Simulation summary

1. La4CoBiSb in Amm2, +3% uniaxial strain along [100]: r²SCAN maximum distance from La to its first-shell neighbors 2.936 Å, mean transverse normal strain -0.597 %
2. LaGaAsBi in C2221, at 0.5 GPa: r²SCAN maximum distance from La to its first-shell neighbors 3.499 Å, volume change -0.765 %
3. LaAlTiO5 in C2/c, -1.5% biaxial strain in the (001) plane: HSE06 maximum distance from La to its first-shell neighbors 2.591 Å, lattice strain Δd/d0 of the (001) planes 0.955 %
4. BaLaCuS2Se in Cmcm, +1.5% biaxial strain in the (100) plane: r²SCAN maximum distance from La to its first-shell neighbors 3.015 Å, lattice strain Δd/d0 of the (100) planes -0.658 %
5. lanthanum cobalt oxide in Imma, at 3 GPa: PBEsol maximum distance from La to its first-shell neighbors 2.485 Å, volume change -1.528 %
6. La4GeSi3 in Pmm2, +0.75% biaxial strain in the (001) plane: r²SCAN maximum distance from La to its first-shell neighbors 3.340 Å, lattice strain Δd/d0 of the (001) planes -0.429 %
7. Ca3LaSe4 in Cmmm: r²SCAN maximum distance from La to its first-shell neighbors 3.032 Å
8. LaNi in Cmcm, +1% biaxial strain in the (001) plane: r²SCAN maximum distance from La to its first-shell neighbors 3.280 Å, lattice strain Δd/d0 of the (001) planes -1.309 %
9. lanthanum yttrium oxide in Imma, -2% biaxial strain in the (100) plane: HSE06 maximum distance from La to its first-shell neighbors 2.449 Å, lattice strain Δd/d0 of the (100) planes 1.660 %
10. LaIrPd in Imma, +4.5% biaxial strain in the (001) plane: r²SCAN maximum distance from La to its first-shell neighbors 3.459 Å, lattice strain Δd/d0 of the (001) planes -5.938 %
11. La4AgS7 in C2/m, +1.2% biaxial strain in the (010) plane: r²SCAN maximum distance from La to its first-shell neighbors 3.582 Å, lattice strain Δd/d0 of the (010) planes -0.957 %
12. lanthanum orthoferrite in Imma, +1.6% biaxial strain in the (001) plane: r²SCAN maximum distance from La to its first-shell neighbors 3.188 Å, lattice strain Δd/d0 of the (001) planes -1.082 %
13. La2NiSb in Pnma: r²SCAN maximum distance from La to its first-shell neighbors 2.999 Å
14. La3Ni2Sn7 in Cmmm: r²SCAN maximum distance from La to its first-shell neighbors 3.628 Å
15. Mg2La3Sn in Cmmm, +1.2% uniaxial strain along [010]: r²SCAN maximum distance from La to its first-shell neighbors 3.981 Å, mean transverse normal strain -0.321 %
16. La3Pd4Cu4 in Immm, +0.5% uniaxial strain along [100]: r²SCAN maximum distance from La to its first-shell neighbors 3.192 Å, mean transverse normal strain -0.200 %